## BaCaHfTiO6 (I-4), (001) biaxial strain, ε = -4.5%
MACE-MPA-0 (machine-learned potential) results
energy relative to the unstrained cell: 50.34 meV/atom
mean in-plane stress, positive in tension: -14.23 GPa

## orthorhombic InS (Pnnm), (001) biaxial strain, ε = -2.25%
DFT (LDA) results
remark: doubtful: it includes the strain energy of another functional's geometry
energy relative to the unstrained cell: 0.743 meV/atom

## baddeleyite-type TaNO, -4.5% (001) biaxial strain, out-of-plane dimension fixed
PET-MAD-S 1.6 (machine-learned potential) results
energy relative to the unstrained cell: 103.0 meV/atom
mean in-plane stress, positive in tension: -37.49 GPa

## orthorhombic BaI2 (Pnma), ε_[100] = +2.25%, uniaxial
DFT (PBE) results
energy relative to the unstrained cell: 1.323 meV/atom
uniaxial stress, positive in tension: 0.428 GPa